Be<sub>3</sub>Ni<sub>8</sub>Mn<sub>2</sub>Th<sub>4</sub>Si<sub>3</sub>As<sub>4</sub>N<sub>4</sub> in I4/mmm by DFT (r2SCAN) → density ρ 8.03 g/cm³, ΔE vs. competing phases 116 meV/atom, E<sub>coh</sub> 5.35 eV/atom, D(E<sub>F</sub>) 0.27 per eV per atom
MgNiMnO4 in Cmmm by r2SCAN+U → density ρ 4.67 g/cm³
Hf2WO7 in P21 by r2SCAN+rVV10 → density ρ 9.20 g/cm³, ΔE vs. competing phases 41 meV/atom, E<sub>coh</sub> 7.38 eV/atom
VLaP<sub>2</sub> in Pnma by r2SCAN+rVV10 → density ρ 5.18 g/cm³, ΔE vs. competing phases 172 meV/atom, E<sub>coh</sub> 5.27 eV/atom, D(E<sub>F</sub>) 0.50 per eV per atom
TiVO<sub>7</sub>N in Pbca by r2SCAN+rVV10 → density ρ 2.72 g/cm³, ΔE vs. competing phases 37 meV/atom, E<sub>coh</sub> 5.40 eV/atom
ordered Ba<sub>0.5</sub>Sr<sub>0.5</sub>La<sub>2</sub>Re<sub>4</sub>O<sub>12</sub> in Pm by hybrid DFT (HSE06) → density ρ 8.93 g/cm³, ΔE vs. competing phases 95 meV/atom
Nb<sub>2</sub>Fe<sub>2</sub>La<sub>3</sub>Sr<sub>2</sub>P<sub>2</sub>N<sub>7</sub> in I4/mmm by DFT (r2SCAN) → density ρ 5.86 g/cm³, E<sub>coh</sub> 5.60 eV/atom, D(E<sub>F</sub>) 0.028 per eV per atom
TaMgSbO<sub>6</sub> in Pna2<sub>1</sub> by r2SCAN+rVV10 → density ρ 6.95 g/cm³, ΔE vs. competing phases 49 meV/atom, E<sub>coh</sub> 5.89 eV/atom
Al<sub>4</sub>AuPt<sub>4</sub>Rh<sub>2</sub>Y in I4/mmm by DFT (r2SCAN) → density ρ 12.58 g/cm³, E<sub>coh</sub> 5.71 eV/atom, D(E<sub>F</sub>) 0.232 per eV per atom
BaPbZr2O6 in Imm2 by DFT (r2SCAN) → density ρ 7.00 g/cm³, ΔE vs. competing phases 23 meV/atom, E<sub>coh</sub> 6.48 eV/atom
Ni<sub>3</sub>Cr<sub>3</sub>V in Amm2 by DFT (r2SCAN) → density ρ 7.69 g/cm³, ΔE vs. competing phases 118 meV/atom, E<sub>coh</sub> 4.17 eV/atom, D(E<sub>F</sub>) 0.52 per eV per atom
Ga<sub>2</sub>MnSi<sub>3</sub> in Pbcn by DFT (r2SCAN) → density ρ 5.42 g/cm³, ΔE vs. competing phases 142 meV/atom, E<sub>coh</sub> 3.79 eV/atom, D(E<sub>F</sub>) 0.31 per eV per atom